Task: estimate the vdW-DF3-opt2 result for ZrTi₂AgN (P4/mmm, tetragonal).
Answer: density of states within about 0.4 eV of the Fermi energy 0.821 states/eV per atom

Q: What does rigid-ion Morse (force field) give for CaMgSn$_{2}$O$_{6}$ (Imm2, orthorhombic) (remark: doubtful: the cell and its end members may not have kept one structure)?
A: The enthalpy of mixing ΔH$_{mix}$ from the Imma end members CaSnO$_{3}$ and MgSnO$_{3}$ is 21.02 meV per atom.

Q: What does mBEEF give for CaMgPt$_{2}$Al (I$\bar{4}$m2, tetragonal)?
A: The density of states within about 0.2 eV of the Fermi energy is 0.387 states/eV per atom.

Q: What does PBEsol give for K$_{3}$ZnF$_{6}$ (P$\bar{1}$, triclinic) (biaxially strained by +3% in the (001) plane, cell otherwise fixed)?
A: The energy relative to the unstrained structure is 6.353 meV per atom and the average of the two in-plane principal stresses (tension taken as positive) is 1.876 GPa.

Task: estimate the PBEsol result for Al$_{4}$NP$_{2}$Sb (P3m1, trigonal) (remark: without LO-TO splitting).
Answer: maximum zone-center phonon frequency (no LO-TO splitting) 699 cm-1

Q: What does HSE06 give for Al$_{3}$B$_{2}$As$_{5}$ (Imm2, orthorhombic) (biaxially strained by +3% in the (100) plane, cell otherwise fixed) (remark: without LO-TO splitting)?
A: The maximum zone-center phonon frequency (no LO-TO splitting) is 578 cm-1.

Q: What does GW (G0W0@r2SCAN) give for CdGa2Te2Se2 (C2)?
A: The calculated energy band gap is 2.19 eV.

Q: What does HSE06 give for BiNbO$_{4}$ (C2/c, monoclinic)?
A: The lattice parameter along the a axis is 7.140 Å, the unit-cell parameter b is 11.24 Å, the unit cell dimension c is 5.080 Å, the ρ is 7.745 g cm⁻³, the mean nearest-neighbour (NN) spacing is 1.966 Å and the angle between the a and c axes of the conventional cell is 129.7 degrees.
In the lab, BiNbO4 (phase not stated) shows a density of 7.297 g/cm³ (from XRD lattice parameters).

Task: estimate the HSE06 result for Li$_{2}$Ca$_{2}$BrCl$_{5}$ (P1, triclinic).
Answer: calculated energy band gap 6.56 eV

Q: What does SevenNet-l3i5+D3(BJ) (machine-learned potential) give for ZrTiS$_{4}$Br$_{3}$Cl (P1, triclinic)?
A: The G$_{H}$ is 12.91 GPa, the VRH Young's modulus is 33.05 GPa, the maximum zone-centre phonon frequency ω$_{max}$ of the modelled cell is 574.8 cm-1, the enthalpy of mixing ΔH$_{mix}$ from the P1 end members Zr$_{2}$S$_{4}$Br$_{3}$Cl and Ti$_{2}$S$_{4}$Br$_{3}$Cl is -4.087 meV per atom and the Poisson's ratio (Hill) is 0.280.

Q: What does HSEsol give for NaSrInF$_{6}$ (P312, trigonal)?
A: The calculated E$_{g}$ (direct) is 7.777 eV.

Q: What does r²SCAN give for BaAg2SiS4 (I-42m)?
A: The average volume per atom is 23.1 Å^3/atom.